Calculated properties

SnO (tin monoxide) [Pmn21], shear strain of +1.8% between the [001] and [010] directions / HSEsol / calculated band gap: 2.00 eV; vs observed: unstrained SnO (P4/nmm): band gap = 0.7 eV
GdCoPbSi2 [Aem2], at 7.5 GPa / HSE06 hybrid DFT / calculated band gap: 0.00 eV
Ba2BiSb3O8 [Cm] / r²SCAN50 / calculated band gap: 6.60 eV
Rb2KAs [P63/mmc], (0001) biaxial strain, ε = -0.5% / r²SCAN-L (remark: doubtful: the gap is so narrow that the bands may be crossed or inverted) / calculated band gap: 0.14 eV
Pb3ZnSe4 [R-3m] / optB88-vdW / calculated band gap: 0.28 eV
LaY2B6 [R-3m] / HSE06 hybrid DFT / calculated band gap: 0.00 eV
PdAuAg2 [P-3m1] / HSE06 hybrid DFT / calculated band gap: 0.00 eV
CTe2 [Pbcn] / GW (G0W0@r²SCAN) / calculated band gap: 2.35 eV
Sc5Ta4S [I4/mmm] / HSE06 hybrid DFT / calculated band gap: 0.00 eV
C2H9N4S4P [Cc] / HSE06+D3(BJ) / calculated band gap: 3.98 eV
RbKCdO2 [I4mm], +3% (001) biaxial strain, out-of-plane dimension fixed / DFT-LDA / calculated band gap: 1.58 eV
Hf2NbGa2 [P4/mbm], at the lattice parameters of Ta2NbGa2 / r2SCAN meta-GGA / calculated band gap: 0.00 eV
L12 Pd3Sn [Pm-3m] / HSE06 hybrid DFT / calculated band gap: 0.00 eV
ordered Sr0.5Ca0.5AuPb [P-3m1] / HSE06 hybrid DFT / calculated band gap: 0.00 eV
PtNb2S4Se2 [C2/m], +2.4% (010) biaxial strain, out-of-plane dimension fixed / HSE06+D3(BJ) / calculated band gap: 0.00 eV
IrPtNi2Al4 [I4mm] / HSE12s+SOC / calculated band gap: 0.00 eV